crystal  space group  system  functional  remark  result
BaNb$_5$O$_8$  P4/m, no. 83  (001) plane strained biaxially by +1.5%  mBEEF  -  density of states within about 0.4 eV of the Fermi level 0.170 states/eV per atom
TaCoPd$_6$  P$\bar{6}$m2, no. 187  -  PBEsol+DMFT  -  largest lasting moment of a d shell in the paramagnet 1.855 μB; largest instantaneous moment of a d shell 1.961 μB
InAlB$_2$N$_4$  I$\bar{4}$2m, no. 121  -  DFT-PBEsol  -  elastic Debye temperature 841.4 K
BaSrAu$_3$Al$_4$As  Pmm2, no. 25  -  DFT (LDA)  -  density of states within about 0.2 eV of the Fermi level 0.485 states/eV per atom
ordered Mg$_{0.8}$Zn$_{0.2}$S  R$\bar{3}$m, no. 166  -  DFT (r2SCAN)  -  density 3.108 g/cm³; mean distance to the nearest neighbour 2.578 Å; lattice constant a 3.656 Å; lattice constant c 44.72 Å; mean distance from the S site to its 6 nearest neighbours 2.584 Å
CdTiO3  Pnma  -  DFT (r2SCAN)  -  hole mass (harmonic mean over directions) 5.054 m_e; median energy of the optical transitions 5.527 eV
Be$_4$CdTe$_5$  P3m1, no. 156  -  DFT-PBEsol  -  mean electron mass 0.58 electron masses
ScPt$_5$Sb  P4/mmm, no. 123  -  HISS  without LO-TO splitting  top optical phonon 265 cm⁻¹
TaWC2  Imm2  on the lattice of TaWN2  HISS  -  calculated band gap 0.00 eV
Sr$_2$Ag$_2$PSb  P$\bar{6}$m2, no. 187  under an applied pressure of 2 GPa  DFT (r2SCAN)  -  volume 25.1 Å³ per atom
VSn$_2$O$_6$  P4$_2$/mnm, no. 136  cell parameters taken from MoSn$_2$O$_6$  DFT-PBEsol  -  onset of strong absorption (10 per μm) 2.248 eV; reflectance at 589 nm 27.63 %; refractive index at 589 nm 3.184; extinction coefficient at 589 nm 0.306; refractive index at 193 nm 1.914; extinction coefficient at 193 nm 1.399
PdAg$_2$Sn$_4$  C2/m, no. 12  -  PET-OMat-S (machine-learned potential)  -  shear modulus (Hill average) 18.43 GPa; Young's modulus (Hill average) 50.28 GPa; Poisson's ratio (Hill average) 0.364; longitudinal speed of sound in a polycrystal 3.253 km/s; transverse speed of sound in a polycrystal 1.505 km/s; elastic Debye temperature 176.9 K
CsRbMnF$_5$  Pmmm, no. 47  -  DFT-PBEsol  -  volume 19.8 Å³ per atom
Pt4Co4Al  I4/mmm  -  DFT-PBEsol  without LO-TO splitting  top optical phonon 344 cm⁻¹
Sr$_2$LaTaO$_6$  R$\bar{3}$, no. 148  cell parameters taken from Ca$_2$LaTaO$_6$  hybrid DFT (HSE06)  -  calculated band gap 5.43 eV
Ru$_3$IrGa$_4$  R$\bar{3}$m, no. 166  -  SevenNet-l3i5 (machine-learned potential)  -  elastic constant C44 38.36 GPa; Poisson's ratio (Hill average) 0.418; longitudinal speed of sound in a polycrystal 4.686 km/s; transverse speed of sound in a polycrystal 1.763 km/s; elastic Debye temperature 247.0 K
CsTmS2  R-3m  +2% biaxial strain in the (0001) plane, other dimensions held  r²SCANh  -  calculated band gap 0.00 eV
PbSi$_3$  Pmmn, no. 59  -  rSCAN  -  density of states within about 0.2 eV of the Fermi level 0.022 states/eV per atom
Al$_5$N$_2$P$_2$Bi  I$\bar{4}$m2, no. 119  -  PET-OMat-S (machine-learned potential)  -  shear modulus (Hill average) 20.86 GPa; Young's modulus (Hill average) 57.87 GPa; elastic constant C11 148.5 GPa; elastic constant C12 63.66 GPa; elastic constant C13 60.58 GPa; elastic constant C33 109.9 GPa
ScHfMn$_4$  P4/mmm, no. 123  -  PET-OMat-S (machine-learned potential)  -  bulk modulus 128 GPa
ScFeO$_3$  R$\bar{3}$c, no. 167  -  SCAN+rVV10  -  energy of formation -2.64 eV per atom
Zr$_3$Ni$_4$Ge$_4$  Immm, no. 71  ε$_{biax}$ = +2.4% in the (001) plane, all other strains zero  DFT-PBEsol  -  density of states within about 0.4 eV of the Fermi level 0.459 states/eV per atom; energy relative to the unstrained cell 19.51 meV/atom; mean in-plane stress, positive in tension 8.536 GPa
NaRuFeP₂  F222, orthorhombic  I-4m2-type ordering  DFT (r2SCAN)  -  density of states within about 0.4 eV of the Fermi level 0.528 states/eV per atom
Pb$_2$SO  Pmma, no. 51  cell parameters taken from Ba$_2$SO  hybrid DFT (HSE06)  doubtful: the gap is so narrow that the bands may be crossed or inverted  calculated smallest direct gap 0.521 eV
ordered Ag$_4$Al$_{1.5}$Ga$_{1.5}$  Pm, no. 6  Pm configuration, 42% heteroatomic pairs  DFT (r2SCAN)  -  volume 16.8 Å³ per atom
RuRhNiAg  Cmm2, no. 35  -  DFT-PBEsol  -  lattice constant a 2.745 Å; lattice constant b 4.461 Å; lattice constant c 8.960 Å; density 11.22 g/cm³; mean distance to the nearest neighbour 2.497 Å
CO2  R-3c  -  rVV10  -  energy of formation -1.44 eV per atom
Nb$_2$Rh$_3$  Immm, no. 71  -  TASK  -  density of states within about 0.2 eV of the Fermi level 0.786 states/eV per atom
PbSnCdSe$_3$  I4mm, no. 107  cell parameters taken from PbSnZnSe$_3$  DFT (r2SCAN)  -  mean distance to the nearest neighbour 2.760 Å; mean distance from the Cd site to its 2 nearest neighbours 2.719 Å
TaNbW$_2$Co$_8$  P3m1, no. 156  uniaxial [1$\bar{1}$00] strain of -4.5%  WC  -  density of states within about 0.4 eV of the Fermi level 1.436 states/eV per atom
CsBrF$_2$  R$\bar{3}$m, no. 166  -  SOGGA  doubtful  hole mass (harmonic mean over directions) 3.269 m_e
CuRuTi$_2$  P4/mmm, no. 123  -  DFT-PBEsol  -  density of states within about 0.4 eV of the Fermi level 0.856 states/eV per atom